Ga4NSb3 (space group Amm2), cell parameters taken from In4NSb3; DFT-LDA; DOS within ~0.2 eV of EF: 0.404 states/eV per atom
As3BiGa4 (space group Pmm2), +1.5% (001) biaxial strain; r2SCAN meta-GGA; DOS within ~0.2 eV of EF: 0.006 states/eV per atom; energy difference ΔE with respect to the unstrained lattice: 3.485 meV per atom; direction-averaged in-plane stress σip (positive for tension): 1.501 GPa